First-principles data

PBEsol gives RbMg4Sb3 (space group P4/mmm, #123) (+0.5% uniaxial strain along [001]) a hole effective mass (harmonic mean over directions) of 0.528 m_e, an energy relative to the unstrained structure of 0.071 meV/atom and a longitudinal stress in uniaxial tension (+) or compression (−) of 0.150 GPa.

r2SCAN gives BaSrHfS4 (space group Cmcm) (remark: doubtful) an electron effective mass of 0.27 m_e.